Simulation summary

rutile O$_{2}$Ti
functional: SevenNet-l3i5 (machine-learned potential)
energy relative to the P6422 structure: -8.47 meV/atom

chromium silicide (CrSi$_{2}$) [No. 225]
functional: PET-OMat-S (machine-learned potential)
energy relative to the P6422 structure: 502.4 meV/atom

beta-quartz O$_{2}$Si
functional: LDA
energy relative to the P6422 structure: 0.00 meV/atom